With DFT (PBEsol), we obtain for ZrCrN2 (space group P4/mmm) a calculated density of 6.740 g/cm³, an average nearest-neighbor distance of 2.179 angstrom, an a of 3.111 angstrom, a cell length c of 4.357 angstrom and a ⟨d_NN⟩ (Zr site, 6-fold coordination) of 2.193 angstrom.
Calculations on HfSi4C5 (space group R3m) with DFT (PBE) yield a calculated density of 5.048 g/cm³, an average nearest-neighbor distance of 1.925 angstrom, an a of 3.172 angstrom, a cell length c of 39.75 angstrom and a ⟨d_NN⟩ (Hf site, 4-fold coordination) of 2.116 angstrom.
With PBE+D3(BJ), we obtain for F4GeMoP2 (space group Amm2) a calculated density of 3.227 g/cm³, an average nearest-neighbor distance of 1.917 angstrom, an a of 5.407 angstrom and a ⟨d_NN⟩ (P site, 2-fold coordination) of 2.210 angstrom.
With PBE+D3(BJ), we obtain for 1T-tantalum diselenide a calculated density of 8.938 g/cm³, an average nearest-neighbor distance of 2.594 angstrom, an a of 3.439 angstrom, a cell length c of 6.147 angstrom and a min. NN distance for Ta of 2.594 angstrom. As measured, it has a density of 8.569 g/cm³ (1T) and a = 3.477, c = 6.263 Å (1T).
With DFT (PBE), we obtain for S5SbTa (space group Cmcm) a calculated density of 3.100 g/cm³, an average nearest-neighbor distance of 2.375 angstrom, an a of 9.023 angstrom, a b lattice parameter of 11.51 angstrom, a cell length c of 9.555 angstrom and a ⟨d_NN⟩ (S site, 2-fold coordination) of 2.462 angstrom.
With DFT (PBE), we obtain for AsBInSb (space group R3m) a calculated density of 5.621 g/cm³, an average nearest-neighbor distance of 2.296 angstrom, an a of 4.027 angstrom, a cell length c of 20.34 angstrom and a ⟨d_NN⟩ (B site, 4-fold coordination) of 2.346 angstrom.
With DFT (PBEsol), we obtain for Ga2AlP2Sb (space group P3m1) a calculated density of 4.238 g/cm³, an average nearest-neighbor distance of 2.403 angstrom, an a of 4.012 angstrom, a cell length c of 9.845 angstrom and a ⟨d_NN⟩ (P site, 4-fold coordination) of 2.408 angstrom.
Calculations on SnSeS (space group P-3m1) with PBE+D3(BJ) yield a calculated density of 5.294 g/cm³, an average nearest-neighbor distance of 2.657 angstrom, an a of 3.754 angstrom, a cell length c of 11.81 angstrom and a ⟨d_NN⟩ (Sn site, 6-fold coordination) of 2.657 angstrom. In experiments on it, a = 3.716 Å (CdI2 type (C6)).